non-crystalline In–Ga–Zn oxide with [In]:[Ga]:[Zn] = 5:1:3, Zn atom (neighbours O at 1.97, 2.04, 2.07 and 2.16 Å; H at 1.73 Å; nearest metal In at 2.99 Å; 1.52 Å from the defect) at an O vacancy holding one H (charge -1; as H on metal; the missing O was bonded to 1 In, 1 Ga and 1 Zn; nearest metals Zn at 1.5 Å, In at 2.1 Å, Ga at 2.5 Å, Zn at 3.3 Å and Zn at 3.4 Å)
functional: LAK ΔSCF on r²SCAN geometries
remark: not checked against measurements; a learned potential made the glass; it may ionize in a larger cell; metals trap two of the electrons, and in HSE06 such forms are almost never as stable as charge +1; without the cell's charged background, about 0.2 eV higher per unit of positive charge
core-level Zn 2p binding-energy shift (relative to its element's mean in the defect-free film): -0.54 eV

amorphous Ga-Zn oxide (Ga:Zn = 5:1), Zn atom (neighbours O at 1.95, 1.95 and 1.97 Å; H at 1.61 Å; nearest metal Ga at 2.89 Å; 1.61 Å from the defect) at interstitial H (charge -1; as H on metal; nearest metals Zn at 1.6 Å, Ga at 1.7 Å, Ga at 3.0 Å, Ga at 3.1 Å and Ga at 3.6 Å)
functional: HSE06 ΔSCF on r²SCAN geometries
remark: not checked against measurements; a learned potential made the glass; usually not the lowest form at this charge; without the cell's charged background, about 0.2 eV higher per unit of positive charge
core-level Zn 2p binding-energy shift (relative to its element's mean in the defect-free film): -0.30 eV